## Co(CO)(NO)* on Co/Si-terminated CoSi(100) with Si* preadsorbed at 15.4 nm⁻², lateral cell area: 1.17 nm²
RPBE//rev-vdW-DF2 results
remark: the same calculation in rev-vdW-DF2 missed its lab check on clean surfaces; the surface itself rearranges; the layer rearranges into a higher form than its reference, and a lower one may exist
ΔE_form, energy zero set by solid Co and CH4, H2O, NH3 and H2 gases: 3.94 eV
weakening of adsorption relative to the clean surface (positive if weaker): 0.44 eV